Within r2SCAN+rVV10, rhombohedral Ba2IrAl (space group R3m, no. 160) is found to have a centre-to-centre layer separation in the crystal of 8.87 Å and a minimum interlayer atom–atom distance of 5.00 Å.
A neutral cadmium vacancy in orthorhombic MgCd2O3 (space group Cmc21, no. 36) (Cd-rich conditions) was studied in r²SCAN, where its unrelaxed defect formation energy equals 6.28 eV and its net moment change equals 2 μ_B.